BEEF-vdW gives orthorhombic Ru2RhAgAl6 (Amm2) (remark: doubtful: it includes the strain energy of another functional's geometry) an energy of formation of -0.6 eV per atom.
r²SCAN predicts that rhombohedral CoNi2In4 (R-3m) has an energy of formation of 0.0 eV per atom.
PET-OMat-S (machine-learned potential) gives hexagonal Nb4Au3 (P6/mmm) an energy of formation of 0.1 eV per atom.
MACE-MPA-0 (machine-learned potential) predicts that monoclinic CoInAl4 (Pm) has an energy of formation of 0.0 eV per atom.
r²SCAN gives orthorhombic RhNiCu2Al4 (Imma) an energy of formation of -0.6 eV per atom.
PBEsol gives rhombohedral ScTi2VO6 (R3) (R3 chemical order, 88% hetero-pairs) (remark: doubtful) an energy of formation of -3.0 eV per atom.
MACE-MPA-0 (machine-learned potential) predicts that orthorhombic La2Mn4RhB4 (Fmmm) (remark: doubtful: it relaxed to a cell whose proportions differ from the given one's by over 8%) has an energy of formation of -0.3 eV per atom.
vdW-DF-C09 predicts that MgCdSSe (R3m) (remark: doubtful: it includes the strain energy of another functional's geometry) has an energy of formation of -1.0 eV per atom.
PET-OMAD-S (machine-learned potential) gives triclinic SrPtSbAs (P-1) an energy of formation of -0.8 eV per atom.
PET-OMat-S (machine-learned potential) gives orthorhombic ordered Mg0.4Cd0.4Zn0.2Se (Imm2) an energy of formation of -0.9 eV per atom.
rVV10 gives Bi2Al2Te3S3 (Pm) an energy of formation of -0.5 eV per atom.
MACE-MPA-0 (machine-learned potential) predicts that tetragonal TiMnRu2 (P4/mmm) has an energy of formation of -0.4 eV per atom.